Simulation summary

Calculations on TlAlBr4 in P2/c with r2SCAN+rVV10 yield an energy above the convex hull of 0.0 meV atom⁻¹, a cohesive energy (E_coh) of 3.21 eV per atom, a ρ of 4.60 g/cc and a SOC-corrected formation energy of -1.175 eV per atom.